- RbKZn2BiAs (P3m1): r²SCAN+rVV10 mean Rb Bader volume 29.8 Å³, mean K Bader volume 22.4 Å³, mean Zn Bader volume 22.6 Å³, mean Bi Bader volume 45.5 Å³, mean As Bader volume 39.5 Å³